First-principles data

Within RPBE, KBiHf2O6 (Pmm2) (remark: doubtful) is found to have an orientationally averaged effective hole mass (harmonic average) of 1.742 m_0.
Within PBEsol, ordered AgMg0.5Hg0.5AsS3 (P1) (under uniaxial strain of +1.5% in the [100] direction, other dimensions fixed) (remark: doubtful) is found to have an orientationally averaged effective hole mass (harmonic average) of 0.950 m_0.